{"compound": "4H-SiC", "space_group": "P63mc", "system": "Cu on Si's site, 4H polytype, hexagonal (h) Si site, neutral, 3 unpaired electrons, 1e20 defects/cm³, averaged over directions", "method": "HSE06 (partly with r²SCAN force constants) + T-matrix and Boltzmann transport", "remark": "the same calculation in r2SCAN missed its lab check; leaves out scattering by the defect's spin or reorientation; from a small supercell, whose images affect the defect strongly", "relative reduction in κ_ph (300 K) [%]": 57, "defect contribution to the thermal resistivity at 300 K [m K/kW]": 2.8}
{"compound": "corundum (alumina)", "system": "iron interstitial (Feᵢ), q = +2, defect density 1×10²⁰ cm⁻³, without phonon-carrier scattering, orientational average", "method": "r²SCAN + T-matrix and Boltzmann transport", "remark": "this method missed its lab check on dopants that give free carriers; the defect's scattering is probably a little low", "relative reduction in κ_ph (300 K) [%]": 21, "defect contribution to the thermal resistivity at 300 K [m K/kW]": 6.8}